DFT results

| Formula | Symmetry | System | measured | Functional | Remark | ΔEf [eV/atom] |
|---|---|---|---|---|---|---|
| CsTl2NbTe4 | #121 | - | - | GGA-PBEsol | - | -0.43 |
| ordered Hf0.5Ti0.5Te2 | #10 | - | - | r2SCAN+D3(BJ) | - | -0.89 |
| V2Ru | #164 | - | - | r2SCAN+D3(BJ) | - | -0.28 |
| KMgSbBr4Cl2 | #5 | - | - | PET-OMat-S (machine-learned potential) | - | -1.43 |
| NiMo3Al2B4 | #8 | - | - | r2SCAN meta-GGA | - | -0.34 |
| RbHS (rubidium hydrosulfide) | #63 | - | RbHS (R-3m): formation enthalpy = -62.4 kcal/mol (298 K) | PET-OMAD-S (machine-learned potential) | - | -0.79 |
| SiGe4C3 | #121 | - | - | GGA-PBEsol | - | 0.50 |
| La4Co2Zn2Cd | #10 | - | - | MACE-MPA-0 (machine-learned potential) | - | -0.25 |
| Ru6Al4SiGe | #12 | - | - | TM | doubtful: it includes the strain energy of another functional's geometry | -0.68 |
| TaMo2WS8 | #44 | - | - | MACE-MPA-0 (machine-learned potential) | doubtful: it includes the strain energy of another functional's geometry | -0.88 |
| Mg5Sc4 | #139 | - | - | HSE06 hybrid DFT | - | -0.04 |
| Sr2Ni2As2N | #12 | - | - | PET-OMat-S (machine-learned potential) | - | -0.67 |
| HfMoSn2Se8 | #12 | free-standing 2D crystal, 1 layer | - | r2SCAN meta-GGA | not the ground state; doubtful: it includes the strain energy of another functional's geometry | -0.65 |
| La3Ni2IrZn3 | #174 | - | - | PET-OMat-S (machine-learned potential) | - | -0.49 |
| Ga2AlN2P | #44 | - | - | HSE06 hybrid DFT | - | -0.55 |
| GdCoBC | Cc | - | - | BEEF-vdW | doubtful: it includes the strain energy of another functional's geometry | -0.33 |